Calculated properties

When a cobalt substitutional on niobium (Co_Nb) in Nb3S4 (P63/m) (1 in every 12 substituted) is calculated with r2SCAN meta-GGA, the ΔE_sub is 1.97 eV.